Calculations on SnCl$_{3}$F + HF → SnCl$_{2}$F$_{2}$ + HCl (gas-phase protonolysis) with transition-state theory with Eckart tunneling on PBE0-D3(BJ)//ωB97X-D3(BJ) (remark: the same calculation in ωB97M-V missed its lab check on rates) yield a log10 k$_{HPL}$ at 100 °C (k in cm³/molecule/s) of -20.5, a log10 k$_{HPL}$ at 200 °C (k in cm³/molecule/s) of -19.0, a log10 k$_{HPL}$ at 300 °C (k in cm³/molecule/s) of -17.9 and a log10 k$_{HPL}$ at 400 °C (k in cm³/molecule/s) of -17.2. With transition-state theory with Eckart tunneling on PW6B95-D3(BJ)//ωB97X-D3(BJ), we obtain for Rh(CH$_{2}$CHCH$_{2}$)$_{3}$ + CH$_{3}$SH → Rh(CH$_{2}$CHCH$_{2}$)$_{2}$(CH$_{3}$S) + CH$_{3}$CHCH$_{2}$ (gas-phase protonolysis) (remark: the same calculation in ωB97M-V missed its lab check on rates) a log10 k$_{HPL}$ at 100 °C (k in cm³/molecule/s) of -18.0, a log10 k$_{HPL}$ at 200 °C (k in cm³/molecule/s) of -17.5, a log10 k$_{HPL}$ at 300 °C (k in cm³/molecule/s) of -17.1 and a log10 k$_{HPL}$ at 400 °C (k in cm³/molecule/s) of -16.8. Calculations on the homogeneous gas-phase protolytic reaction between WBr5 and N2H4 producing W(NH2NH)Br4 and HBr with transition-state theory with Eckart tunneling on PW6B95-D3(BJ)//ωB97X-D3(BJ) (remark: the same calculation in ωB97M-V missed its lab check on rates; overstated, as the saddle lies below the reactants; strong spin-orbit coupling is left out) yield a log10 k$_{HPL}$ at 100 °C (k in cm³/molecule/s) of -13.1, a log10 k$_{HPL}$ at 200 °C (k in cm³/molecule/s) of -13.5, a log10 k$_{HPL}$ at 300 °C (k in cm³/molecule/s) of -13.8 and a log10 k$_{HPL}$ at 400 °C (k in cm³/molecule/s) of -13.9. Calculations on NbF$_{5}$ + HBr → NbBrF$_{4}$ + HF (gas-phase protonolysis) with transition-state theory with Eckart tunneling on ωB97M-V//ωB97X-D3(BJ) (remark: this method missed its lab check on rates) yield a log10 k$_{HPL}$ at 100 °C (k in cm³/molecule/s) of -17.7, a log10 k$_{HPL}$ at 200 °C (k in cm³/molecule/s) of -16.7, a log10 k$_{HPL}$ at 300 °C (k in cm³/molecule/s) of -16.0 and a log10 k$_{HPL}$ at 400 °C (k in cm³/molecule/s) of -15.5. Calculations on the vapour-phase ligand metathesis SiH(N(CH$_{3}$)$_{2}$)3 + SiH$_{2}$Cl$_{2}$ → SiCl(N(CH$_{3}$)$_{2}$)3 + SiH$_{3}$Cl with transition-state theory with Eckart tunneling on ωB97M-V//ωB97X-D3(BJ) (remark: not checked against measurements; part of the path wasn't followed, so the barrier may be higher) yield a log10 k$_{HPL}$ at 100 °C (k in cm³/molecule/s) of -33.1, a log10 k$_{HPL}$ at 200 °C (k in cm³/molecule/s) of -29.4, a log10 k$_{HPL}$ at 300 °C (k in cm³/molecule/s) of -26.9 and a log10 k$_{HPL}$ at 400 °C (k in cm³/molecule/s) of -25.1. With transition-state theory with Eckart tunneling on r2SCAN-D4//ωB97X-D3(BJ), we obtain for Ta(CH$_{3}$O)$_{5}$ + Si$_{2}$H$_{6}$ → TaH(CH$_{3}$O)$_{4}$ + CH$_{3}$OSiH$_{2}$SiH$_{3}$ (gas-phase ligand exchange) (remark: not checked against measurements) a log10 k$_{HPL}$ at 100 °C (k in cm³/molecule/s) of -19.7, a log10 k$_{HPL}$ at 200 °C (k in cm³/molecule/s) of -18.8, a log10 k$_{HPL}$ at 300 °C (k in cm³/molecule/s) of -18.2 and a log10 k$_{HPL}$ at 400 °C (k in cm³/molecule/s) of -17.8. With transition-state theory with Eckart tunneling on r2SCAN-D4//ωB97X-D3(BJ), we obtain for the gas-phase oxidative addition CuCp + CH3CH2I → Cu(C2H5)CpI (remark: the same calculation in ωB97M-V missed its lab check on rates; overstated, as the saddle lies below the reactants; may be far slower at low pressure; backside and radical paths weren't searched) a log10 k$_{HPL}$ at 100 °C (k in cm³/molecule/s) of -9.6, a log10 k$_{HPL}$ at 200 °C (k in cm³/molecule/s) of -9.5, a log10 k$_{HPL}$ at 300 °C (k in cm³/molecule/s) of -9.5 and a log10 k$_{HPL}$ at 400 °C (k in cm³/molecule/s) of -9.5. Calculations on Ga(C$_{2}$H$_{5}$)$_{2}$I + HI → Ga(C$_{2}$H$_{5}$)I$_{2}$ + C$_{2}$H$_{6}$ (gas-phase protonolysis) with transition-state theory with Eckart tunneling on PW6B95-D3(BJ)//ωB97X-D3(BJ) (remark: the same calculation in ωB97M-V missed its lab check on rates) yield a log10 k$_{HPL}$ at 100 °C (k in cm³/molecule/s) of -17.4, a log10 k$_{HPL}$ at 200 °C (k in cm³/molecule/s) of -16.6, a log10 k$_{HPL}$ at 300 °C (k in cm³/molecule/s) of -16.1 and a log10 k$_{HPL}$ at 400 °C (k in cm³/molecule/s) of -15.6. With transition-state theory with Eckart tunneling on r2SCAN-D4//ωB97X-D3(BJ), we obtain for BCl$_{2}$F + HF → BClF$_{2}$ + HCl (gas-phase protonolysis) (remark: the same calculation in ωB97M-V missed its lab check on rates) a log10 k$_{HPL}$ at 100 °C (k in cm³/molecule/s) of -18.3, a log10 k$_{HPL}$ at 200 °C (k in cm³/molecule/s) of -17.2, a log10 k$_{HPL}$ at 300 °C (k in cm³/molecule/s) of -16.4 and a log10 k$_{HPL}$ at 400 °C (k in cm³/molecule/s) of -15.8. With transition-state theory with Eckart tunneling on PBE0-D3(BJ)//ωB97X-D3(BJ), we obtain for the gas-phase protolysis Al(CH3)3 + CH3SH → Al(CH3S)(CH3)2 + CH4 (remark: the same calculation in ωB97M-V missed its lab check on rates) a log10 k$_{HPL}$ at 100 °C (k in cm³/molecule/s) of -14.4, a log10 k$_{HPL}$ at 200 °C (k in cm³/molecule/s) of -14.3, a log10 k$_{HPL}$ at 300 °C (k in cm³/molecule/s) of -14.2 and a log10 k$_{HPL}$ at 400 °C (k in cm³/molecule/s) of -14.1. Calculations on the gas-phase ligand exchange Ti(CH3)CpCl2 + Al(CH3)3 → Ti(CH3)2CpCl + Al(CH3)2Cl with transition-state theory with Eckart tunneling on PW6B95-D3(BJ)//ωB97X-D3(BJ) (remark: not checked against measurements; overstated, as the saddle lies below the reactants) yield a log10 k$_{HPL}$ at 100 °C (k in cm³/molecule/s) of -15.8, a log10 k$_{HPL}$ at 200 °C (k in cm³/molecule/s) of -15.7, a log10 k$_{HPL}$ at 300 °C (k in cm³/molecule/s) of -15.7 and a log10 k$_{HPL}$ at 400 °C (k in cm³/molecule/s) of -15.6. With transition-state theory with Eckart tunneling on r2SCAN-D4//ωB97X-D3(BJ), we obtain for the gas-phase protolysis MoH2(EtCp)2 + CH3OH → MoH(CH3O)(EtCp)2 + H2 (remark: the same calculation in ωB97M-V missed its lab check on rates) a log10 k$_{HPL}$ at 100 °C (k in cm³/molecule/s) of -42.3, a log10 k$_{HPL}$ at 200 °C (k in cm³/molecule/s) of -36.5, a log10 k$_{HPL}$ at 300 °C (k in cm³/molecule/s) of -32.7 and a log10 k$_{HPL}$ at 400 °C (k in cm³/molecule/s) of -29.9. Calculations on SiHCl(CH$_{3}$)$_{2}$ + Al(CH$_{3}$)$_{3}$ → SiH(CH$_{3}$)$_{3}$ + Al(CH$_{3}$)$_{2}$Cl (gas-phase ligand exchange) with transition-state theory with Eckart tunneling on PBE0-D3(BJ)//ωB97X-D3(BJ) (remark: not checked against measurements) yield a log10 k$_{HPL}$ at 100 °C (k in cm³/molecule/s) of -25.7, a log10 k$_{HPL}$ at 200 °C (k in cm³/molecule/s) of -23.5, a log10 k$_{HPL}$ at 300 °C (k in cm³/molecule/s) of -22.0 and a log10 k$_{HPL}$ at 400 °C (k in cm³/molecule/s) of -20.9. With transition-state theory with Eckart tunneling on r2SCAN-D4//ωB97X-D3(BJ), we obtain for the gas-phase reaction Mo(MeCp)(CO)(NO) + Si(OH)(OSiH3)3 → MoH(OSi(OSiH3)3)(MeCp)(CO)(NO) (second reactant: a molecular model of a lone silanol; surface modeled: silica) (remark: not checked against measurements; overstated, as the saddle lies below the reactants) a log10 k$_{HPL}$ at 100 °C (k in cm³/molecule/s) of -10.7, a log10 k$_{HPL}$ at 200 °C (k in cm³/molecule/s) of -12.2, a log10 k$_{HPL}$ at 300 °C (k in cm³/molecule/s) of -13.1 and a log10 k$_{HPL}$ at 400 °C (k in cm³/molecule/s) of -13.8. Calculations on the gas-phase oxidative addition Rh(hfac)(CO) + H2O → RhH(hfac)(OH)(CO) (hfac: hexafluoroacetylacetonate) with transition-state theory with Eckart tunneling on PW6B95-D3(BJ)//ωB97X-D3(BJ) (remark: the same calculation in ωB97M-V missed its lab check on rates; may be far slower at low pressure) yield a log10 k$_{HPL}$ at 100 °C (k in cm³/molecule/s) of -16.9, a log10 k$_{HPL}$ at 200 °C (k in cm³/molecule/s) of -16.2, a log10 k$_{HPL}$ at 300 °C (k in cm³/molecule/s) of -15.8 and a log10 k$_{HPL}$ at 400 °C (k in cm³/molecule/s) of -15.4.